r2SCAN molecular dynamics run on β-Si3N4(0001) with 6.0 Si-H and 6.0 NH per nm², recoil ejection of N from the surface, kick along the outward normal to the N atom, which has 3 N-Si bonds to the surface and lies 1.01 Å below the highest atom, 1.50 nm² cell at 0 K (remark: not checked against measurements; from the kinematics of one elastic head-on hit from behind, so not a sputtering threshold) finished: binary-collision lower limit on the He ion energy needed for the threshold recoil = 18.5 eV, binary-collision lower limit on the Ne ion energy needed for the threshold recoil = 13.2 eV, binary-collision lower limit on the Ar ion energy needed for the threshold recoil = 16.7 eV, binary-collision lower limit on the Kr ion energy needed for the threshold recoil = 26.1 eV, binary-collision lower limit on the Xe ion energy needed for the threshold recoil = 36.8 eV, knock-on threshold (incident electron energy) = 76.1 keV
RPBE run on gallium antimonide (F-43m), uniaxial strain εzz, z ⊥ (100), εxx = εyy = εxy = 0 finished: true stress in tension at 18% strain = 8.53 GPa, true stress in tension at 21% strain = 9.20 GPa, true stress in tension at 24% strain = 9.68 GPa, true stress in tension at 27% strain = 10.0 GPa, true stress in tension at 30% strain = 10.2 GPa, true stress in tension at 33% strain = 10.3 GPa
all-electron r2SCAN ΔSCF on r2SCAN+rVV10 geometries run on gaseous dibromosilane (SiH2Br2), Si atom (bonded to 2 H and 2 Br), one molecule in free space finished: Si 2p3/2 CLS relative to Si coordinated to 4 H in an isolated SiH4 molecule = 1.32 eV
r2SCAN run on m-hafnium oxide, complex formed by Si incorporated on the Hf sublattice and Si incorporated on the Hf sublattice, M_tot = 0 μ_B at q = -2, M_tot = 1 μ_B at q = -3, metastable state at q = -2 (remark: a lower electronic state was found; one charge is never the lowest (negative U); the pair isn't bound at some charges; one vibration describes it poorly; one charge would lose its carrier to a band; such values missed their lab check) finished: mean number of phonons emitted (Huang–Rhys factor) on relaxing in charge state -2 from the charge -3 geometry = 36, effective phonon energy ħΩ in charge state -2, along the -2/-3 configuration coordinate = 46 meV, effective phonon energy ħΩ in charge state -3, along the -2/-3 configuration coordinate = 27 meV